First-principles data

- surface obtained by adding 10.9 F atoms per nm² to bare Al(111), recoil ejection of F from the surface, 8.906 eV primary knock-on atom F in the topmost position, 1 F–Al bond to the slab, directed along the normal toward vacuum, 0.83 nm² cell, 0 K, one simulation: r²SCAN molecular dynamics normal component of the F kinetic energy after 5.88 fs 7.10 eV, normal component of the F kinetic energy after 12.74 fs 4.89 eV, normal component of the F kinetic energy after 19.54 fs 3.49 eV, normal component of the F kinetic energy after 29.22 fs 2.52 eV, normal component of the F kinetic energy after 40.29 fs 2.04 eV, normal component of the F kinetic energy after 50.22 fs 1.86 eV